r2SCAN meta-GGA run on Ba2CaSn6 [P-3m1] finished: bandgap calculated with spin–orbit coupling (SOC) = 0.00 eV